the reaction SiCl4* → SiCl3* + Cl* on Co/Si-terminated CoSi(100) precovered with 3.2 Me-amd per nm², 1.56 nm² cell, Me-amd: N,N'-dimethylacetamidinate | rev-vdW-DF2 (remark: this method missed its lab check on clean surfaces' barriers; the layer has a lower arrangement that the search missed; the barrier may be too low, as DFT didn't follow the whole path; a lower path may have been missed; any barrier to entering the layer is left out) | energy of the transition state relative to the gas-phase reactant: -0.07 eV
reaction TiCpCl3* → TiCpCl2* + Cl* on Si-terminated C54-TiSi2(111) precovered with 3.7 N(CH3)2 per nm², 1.36 nm² cell | RPBE//rev-vdW-DF2 (remark: the layer rearranges into a higher form than its reference, and a lower one may exist) | energy of the transition state relative to the gas-phase reactant: 1.56 eV